First-principles data

Task: estimate the r2SCAN+rVV10//rev-vdW-DF2 result for the reaction Ru(cyclo[C(CHCH3)CHCHCHCHCH])(CH2CHCHCH2)* → Ru(CH2CHCHCH2)* + cyclo[C(CHCH3)CHCHCHCHCH]* on Ru(0001) (remark: this method puts whole depositions too far uphill).
Answer: reaction energy at infinite separation of the adsorbed species -0.47 eV

Q: What does rev-vdW-DF2//r2SCAN+rVV10 give for the etch step *MoF5 + *F → MoF6(g) (the Mo is an adatom, and takes F from the terrace) on Mo(110) with 0.9 F/nm² on the terrace (surface unit cell of 1.12 nm²) (remark: not checked against measurements; the initial surface has a lower form)?
A: The ΔE_rxn (to separated products) is 4.40 eV and the ΔE_rxn with the product adsorbed in its lowest-energy form found is 1.81 eV.

Task: estimate the r2SCAN+rVV10//rev-vdW-DF2 result for the elementary step CF2* + * → CF* + F* on Rh(211) (remark: not checked against measurements; the slab's lower magnetic state isn't used).
Answer: reaction energy at infinite separation of the adsorbed species -1.00 eV

Q: What does RPBE//r2SCAN+rVV10 give for the reaction Ru(EtCp)2 → Ru(EtCp)* + EtCp* (Ru(EtCp)2 = bis(ethylcyclopentadienyl)ruthenium) on clean W(110) (1.13 nm² surface unit cell) (remark: not checked against measurements)?
A: The reaction energy from the separated reactants to the adsorbed products is -1.15 eV.